First-principles data

1. InGa4P4Sb (Imm2, no. 44): r2SCAN+SOC calculated bandgap energy 0.50 eV
2. marrite (AgPbAsS3): PBEsol calculated bandgap energy 1.15 eV
3. Ba2ZnIn (Fm-3m), (110) surface, 11.6 Å film: PBEsol calculated bandgap energy 0.00 eV
4. Pd2Au3Sn2 (100) surface (C2/m, no. 12), 13.8 Å film: HSE06 calculated bandgap energy 0.00 eV
5. Nb4Co3IrPb4 (P-43m, no. 215): HSE06 calculated bandgap energy 0.98 eV
6. Ag8SbP2 (C2/m): HSE06 calculated bandgap energy 0.00 eV
7. tristrontium dibismuthide (10-11) surface (R-3c, no. 167), 10.4 Å film: HSE06 calculated bandgap energy 0.96 eV
8. ZrCu2In (Fm-3m), (110) surface, 4.5 Å film: r2SCAN calculated bandgap energy 0.00 eV